Simulation summary

1. monoclinic Au2CdGeS3Se in #8: DFT-PBEsol (remark: doubtful: the gap is so narrow that the bands may be inverted) me* 0.27 mₑ
2. trigonal AsInPbCl6 in #149, at the lattice parameters of ScInPbCl6: hybrid DFT (HSE06) calculated minimum direct band gap 2.939 eV
3. triclinic NaZn2AlSe4 in #1: N12 direction-averaged hole mass mh (harmonic mean) 0.616 mₑ, relative energy vs. I-42m ordering 24.87 meV/atom
4. tetragonal Ba2Nb5O9 in #123: hybrid DFT (HSE06) N(E) within ~0.4 eV of EF 0.113 states/eV per atom